Calculated properties

- Hf2ZrSeTe5 (P3m1): r2SCAN+rVV10 (remark: doubtful: it includes the strain energy of another functional's geometry) ΔEf -1.09 eV atom⁻¹
- CoAu3 (P4/mmm, No. 123): WC (remark: not the ground state) net magnetization 0.46 μB/atom
- Ti2CuB2 (Cmmm, No. 65): r2SCAN meta-GGA (remark: without LO-TO splitting) ω_max(Γ) 854 1/cm
- Hf2CdC (R-3m, No. 166): PET-OMat-S (machine-learned potential) frequency of the lowest Γ-point optical mode (negative values denote imaginary frequencies) 72.77 1/cm
- TiNbRu2 (C2/m, No. 12): HISS volume 14.8 Å^3/atom
- Mo2GeSn (R-3m, No. 166): TM calculated bandgap 0.00 eV
- CrMn2Ni (P4/mmm, No. 123): r2SCAN meta-GGA (remark: doubtful) net magnetization 1.35 μB/atom
- Au2Ag3 (C2/m, No. 12): MACE-MPA-0 (machine-learned potential) G_VRH 26.56 GPa, Hill-averaged Young's modulus 73.07 GPa, Voigt-Reuss-Hill Poisson ratio ν_VRH 0.376, isotropic aggregate VP 3.172 km s⁻¹, transverse elastic wave velocity in the polycrystal 1.416 km s⁻¹, ΘD (elastic) 181.5 K